Q: What does PBEsol give for Co2Mn3O8 (#12) (remark: doubtful: the moment doesn't fit the electron count, so bands are partly filled on this k-mesh)?
A: The density of states within about 0.4 eV of the Fermi level is 0.485 states/eV per atom, the spin polarisation near the Fermi level is 56.05 % and the largest spin moment on one atom is 2.442 μB.

Task: estimate the r2SCAN result for HfPtAl (#157).
Answer: density of states within about 0.4 eV of the Fermi level 0.388 states/eV per atom

Q: What does r²SCAN+SOC give for tantalum at the zirconium position in Zr2Pd9Zn (#123) (1 of 4 replaced)?
A: The density of states within about 0.4 eV of the Fermi level is 0.392 states/eV per atom.

Q: What does r2SCAN give for niobium at the tantalum position in TaMnGe (#189) (1 of 9 replaced)?
A: The density of states within about 0.4 eV of the Fermi level is 0.695 states/eV per atom, the spin polarisation near the Fermi level is -20.38 %, the net spin moment of the cell is 25.31 μB and the largest spin moment on one atom is 3.100 μB.

Q: What does vdW-DF3-opt1 give for a neutral vacant tin site in Ti5In2Sn (#139) (calculated in a cell of 40 atoms)?
A: The density of states within about 0.4 eV of the Fermi level is 1.144 states/eV per atom.

Q: What does HSE06 give for MgTiAuAg (#216)?
A: The density of states within about 0.4 eV of the Fermi level is 0.465 states/eV per atom.

Task: estimate the LDA result for a neutral Zr vacancy (next to 12 Cr and 4 Zr) in Zr3Cr8Al (P3m1) (36-atom cell).
Answer: density of states within about 0.4 eV of the Fermi level 1.150 states/eV per atom

Task: estimate the WC result for tantalum at the rhenium position in Ba2CaReO6 (#87) (1 of 4 replaced).
Answer: density of states within about 0.4 eV of the Fermi level 0.339 states/eV per atom

Q: What does HSE06 give for titanium at the scandium position in Heusler ScPd2Sn (1 of 8 replaced)?
A: The density of states within about 0.4 eV of the Fermi level is 0.351 states/eV per atom.

Q: What does PBEsol give for V substituting for Mn in LaYMn4Si4 (P4/mmm) (1 in 12)?
A: The density of states within about 0.4 eV of the Fermi level is 0.669 states/eV per atom, the spin polarisation near the Fermi level is -7.36 %, the net spin moment of the cell is 17.96 μB and the largest spin moment on one atom is 1.826 μB.

Task: estimate the r²SCAN+SOC result for copper at the zinc position (6-fold site) in SrZn5 (#191) (1 of 30 replaced).
Answer: density of states within about 0.4 eV of the Fermi level 0.375 states/eV per atom

Task: estimate the r2SCAN result for a neutral vacant zinc site (3-fold site) in MgScZn3 (#11) (calculated in a cell of 40 atoms).
Answer: density of states within about 0.4 eV of the Fermi level 0.498 states/eV per atom